[r2SCAN] BaPd2GeAs [#139], neutral palladium monovacancy (VPd) (5-fold site), 30-atom cell: N(E) within ~0.4 eV of E_F = 0.404 states/eV per atom
[HSE06] BaAuSn3 [#107], gold-site indium (InAu), 1 in 5: N(E) within ~0.4 eV of E_F = 0.284 states/eV per atom
[vdW-DF] PtInF6 [#12], indium-site tin (SnIn), 1 in 4: N(E) within ~0.4 eV of E_F = 0.271 states/eV per atom
[PBEsol] Ir4Ni5 [I4/mmm], neutral Ni vacancy (next to 6 Ir and 6 Ni), 27-atom cell: N(E) within ~0.4 eV of E_F = 1.431 states/eV per atom
[HSE06] Cr3Si-type Nb3Pt, niobium-site calcium (CaNb), 1 in 24: N(E) within ~0.4 eV of E_F = 0.710 states/eV per atom
[PBEsol] Pt9In2Bi [#123], bismuth-site tin (SnBi), 1 in 4: N(E) within ~0.4 eV of E_F = 0.501 states/eV per atom
[optB88-vdW] WP2 [Cmc21]: N(E) within ~0.4 eV of E_F = 0.188 states/eV per atom
[HSE12] La2WMoC3 [#8], carbon-site boron (BC) (next to 1 Mo and 1 W), 16.7% B: N(E) within ~0.4 eV of E_F = 0.340 states/eV per atom